Calculated properties

1. YRh3Ga2 [P6/mmm]: DFT (r2SCAN) states at the Fermi level per eV per atom of its element (Y 4d) 0.46, states at the Fermi level per eV per atom of its element (Rh 4d) 0.51, states at the Fermi level per eV per atom of its element (Ga 4s) 0.035, states at the Fermi level per eV per atom of its element (Ga 4p) 0.33
2. Ba3 O9 Sc1 Sn2 [#164]: DFT (r2SCAN) states at the Fermi level per eV per atom of its element (Ba 5d) 0.033, states at the Fermi level per eV per atom of its element (Sc 3d) 0.013, states at the Fermi level per eV per atom of its element (Sn 5s) 0.00, states at the Fermi level per eV per atom of its element (Sn 5p) 0.010, states at the Fermi level per eV per atom of its element (O 2p) 0.66
3. In6 Pt5 Sr3 [#59]: DFT (r2SCAN) states at the Fermi level per eV per atom of its element (Sr 4d) 0.43, states at the Fermi level per eV per atom of its element (Pt 5d) 0.28, states at the Fermi level per eV per atom of its element (In 5s) 0.072, states at the Fermi level per eV per atom of its element (In 5p) 0.53
4. Al3 Rh2 Sr2 [#12]: DFT (r2SCAN) states at the Fermi level per eV per atom of its element (Sr 4d) 0.37, states at the Fermi level per eV per atom of its element (Rh 4d) 0.31, states at the Fermi level per eV per atom of its element (Al 3p) 0.38
5. Co2 In5 Mg1 [#84]: DFT (r2SCAN) states at the Fermi level per eV per atom of its element (Co 3d) 0.19, states at the Fermi level per eV per atom of its element (In 5s) 0.017, states at the Fermi level per eV per atom of its element (In 5p) 0.088
6. As3 Ba1 Cu2 Zn2 [#63]: DFT (r2SCAN) states at the Fermi level per eV per atom of its element (Ba 5d) 0.14, states at the Fermi level per eV per atom of its element (Cu 3d) 0.22, states at the Fermi level per eV per atom of its element (Zn 3d) 0.019, states at the Fermi level per eV per atom of its element (As 4s) 0.017, states at the Fermi level per eV per atom of its element (As 4p) 0.53
7. As1 Ge1 La4 S2 [#10]: r2SCAN+rVV10 states at the Fermi level per eV per atom of its element (S 3p) 0.042
8. CaNb3S6 [P6322]: DFT (r2SCAN) states at the Fermi level per eV per atom of its element (Ca 3d) 0.10, states at the Fermi level per eV per atom of its element (Nb 4d) 0.97, states at the Fermi level per eV per atom of its element (S 3p) 0.097
9. Cu3 Y5 [#123]: DFT (r2SCAN) states at the Fermi level per eV per atom of its element (Y 4d) 1.09, states at the Fermi level per eV per atom of its element (Cu 3d) 0.12
10. C1 O1 Zr6 [#163]: DFT (r2SCAN) states at the Fermi level per eV per atom of its element (Zr 4d) 0.59, states at the Fermi level per eV per atom of its element (C 2p) 0.099, states at the Fermi level per eV per atom of its element (O 2p) 0.040
11. Ca12 Mg1 Sr6 [#148]: DFT (r2SCAN) states at the Fermi level per eV per atom of its element (Sr 4d) 1.35, states at the Fermi level per eV per atom of its element (Ca 3d) 0.79
12. LaMn2GeP [I4mm]: DFT (r2SCAN) states at the Fermi level per eV per atom of its element (La 5d) 0.74, states at the Fermi level per eV per atom of its element (La 4f) 0.053, states at the Fermi level per eV per atom of its element (Mn 3d) 0.38, states at the Fermi level per eV per atom of its element (Ge 4s) 0.016, states at the Fermi level per eV per atom of its element (Ge 4p) 0.13, states at the Fermi level per eV per atom of its element (P 3p) 0.12